First-principles data

Q: What does r2SCAN+rVV10 give for NiPSe4 (C2/m)?
A: The unscreened plasma energy of free electrons is 2.71 eV, the least unscreened plasma energy over polarisations is 1.96 eV, the lowest plasmon is 20.58 eV, the sunlight absorbed by an opaque piece is 57 %, the daylight through a 10 nm film is 34 % and the width of hyperbolic range is 0.00 eV.

Q: What does r2SCAN meta-GGA give for NbTiB3 (Cmcm)?
A: The unscreened plasma energy of free electrons is 3.97 eV, the least unscreened plasma energy over polarisations is 3.72 eV, the lowest plasmon is 22.83 eV, the sunlight absorbed by an opaque piece is 43 %, the daylight through a 10 nm film is 22 % and the width of hyperbolic range is 0.00 eV.